Simulation summary

compound & space group & system & theory & remark & result & measured \\
\hline
Zr2GeTe & R3m & - & r²SCAN+rVV10 & - & density 7.07 g/cm³; energy above competing phases 19 meV/atom; cohesive energy 5.60 eV/atom; states at Fermi level 0.10 per eV per atom & - \\
BaHgS2 & Pmc21 & temperature: 100 & r2SCAN meta-GGA & - & lattice thermal conductivity in its best direction at 100 K by the Boltzmann equation in r2SCAN 4.35 W/(m K); mean lattice thermal conductivity with one isotope of each element at 100 K by the Boltzmann equation in r2SCAN 3.17 W/(m K); share of the heat-carrying phonons' scattering that is by four-phonon collisions at 100 K by the Boltzmann equation in r2SCAN 6.3 %; free path beyond which half of the heat is carried at 100 K by the Boltzmann equation in r2SCAN 49.7 nm; lattice thermal conductivity along a at 100 K by the Boltzmann equation in r2SCAN 4.35 W/(m K); lattice thermal conductivity along b at 100 K by the Boltzmann equation in r2SCAN 2.07 W/(m K) & - \\
Ta3Nb & Fm-3m & - & r²SCAN+rVV10 & - & volume 17.9 Å³/atom & - \\
AgBi4Te7 & P-3m1 & - & HSE06+D3 & - & energy of formation -0.20 eV/atom & - \\
Fe2NiB & Pnma & - & r2SCAN meta-GGA & - & net moment 1.30 μB/atom & - \\
β-Mg3As2 & P-3m1 & - & r²SCANh & - & theoretical band gap 1.83 eV & Mg3As2 (cubic, Ia-3): band gap = 2.6 eV \\
Ti8GeSi7 & P-1 & - & r²SCAN, quasi-harmonic to first order & - & mean linear thermal expansion at 300 K by r2SCAN 8.2 10⁻⁶/K; mean linear thermal expansion from 300 to 1000 K by r2SCAN 9.33 10⁻⁶/K; mean Grüneisen parameter at 300 K by r2SCAN 1.53; thermal pressure coefficient at 300 K by r2SCAN 3.65 MPa/K & - \\
Tl2PdF6 & Fm-3m & - & r²SCAN+rVV10 & - & volume 16.6 Å³/atom & - \\
Li2MnF6 & P42/mnm & - & r²SCAN+U & - & energy of formation -2.90 eV/atom & - \\
YZrNi2P2 & P-3m1 & spin-orbit: if heavy & r2SCAN meta-GGA & - & resistivity at 300 K of a square wire 8 nm wide in r2SCAN, with any correction for spin-orbit coupling 35.6 μΩ cm & - \\
Bi2CuO4 & P4/ncc & - & Meep, on r²SCAN with the gap of HSE06 & - & wire-grid extinction ratio at 365 nm 4.1 dB; wire-grid transmittance at 365 nm 88 % & - \\
Ca2Cu3O5 & Cmmm & - & Boltzmann equation in r²SCAN+U & without scattering by spins & ratio of the best direction's lattice thermal conductivity to the worst's at 300 K by the Boltzmann equation in r2SCAN+U 1.49; lattice thermal conductivity in its worst direction at 300 K by the Boltzmann equation in r2SCAN+U 5.26 W/(m K); mean lattice thermal conductivity in r2SCAN+U at 300 K 6.32 W/(m K) & - \\
HfNb3C4 & R-3m & - & r2SCAN meta-GGA & - & mean linear thermal expansion at 300 K in the full quasi-harmonic approximation by r2SCAN 6.5 10⁻⁶/K; share of the positive part of the expansion at 300 K that modes with a negative Grüneisen parameter cancel, by r2SCAN 0.00 % & - \\
MnAl2Si & P42/mnm & gap: own, wavelength: 365, period: 100, width: 30, height: 250 & r²SCAN, with independent particles & - & film's refractive index n at 365 nm 3.95; film's extinction coefficient k at 365 nm 2.27 & - \\
SrSn2O3 & Pcca & - & r²SCAN+rVV10 & - & volume 22.5 Å³/atom & - \\
Cd4Te3S & Pmm2 & - & r²SCAN+rVV10 & - & density 5.62 g/cm³; energy above competing phases 21 meV/atom; cohesive energy 2.55 eV/atom & - \\